When an Al atom (bonded to Cl, and to O of the surface) of intact adsorbed AlCl on (101)-oriented α-cristobalite SiO2 with a single-silanol surface concentration of 4.9 × 10¹⁴ cm⁻² (adsorption density 0.61 nm⁻²) is calculated with PBEsol ΔSCF on r2SCAN+rVV10 geometries (remark: not checked against measurements; at best metastable, as a reacted form is lower), the core-level Al 2p3/2 binding-energy shift (relative to Al bonded to Cl in gaseous aluminium monochloride) is -1.98 eV.
We ran PBEsol ΔSCF on r2SCAN+rVV10 geometries on a surface Al atom (bonded to 2 F and 2 O, and to O of the adsorbate; 1.2 Å below the adsorbate-free surface's top heavy atom) beside adsorbed atomic O on a-Al2O3 with F coverage of 7.2 nm⁻² (adsorption density 0.90 nm⁻²) (remark: its lab check passed, but had no case like this; one small patch, and a learned potential made the glass; the surface is metastable, as it has a lower form; a bond of the surface opens) and found that its core-level Al 2p3/2 binding-energy shift (relative to the substrate's own line) is -0.63 eV.
We ran PBEsol ΔSCF on r2SCAN+rVV10 geometries on a surface Al atom (bonded to 3 N, and to F of the adsorbate; 0.1 Å above the adsorbate-free surface's top heavy atom; Al-N 1.84 to 1.92 Å, Al-adsorbate F 1.68 Å) beside reacted SF6 (split into F3S (on N) and 3 × F (on Al)) on bare AlN(10-10) (coverage 1.08 per nm²) (remark: its lab check passed, but had no case like this; other products may be lower) and found that its core-level Al 2p3/2 binding-energy shift (relative to the substrate's own line) is -0.02 eV.
When a surface Al atom (bonded to 6 Ni and 2 Al, and to Cl of the adsorbate; 0.2 Å above the adsorbate-free surface's top heavy atom; one of 2 alike) beside intact adsorbed InCl3 on bare NiAl(110) (coverage 1.08 per nm²) is calculated with RPBE ΔSCF on r2SCAN+rVV10 geometries (remark: its lab check passed, but had no case like this), the core-level Al 2p3/2 binding-energy shift (relative to the substrate's own line) is 0.46 eV.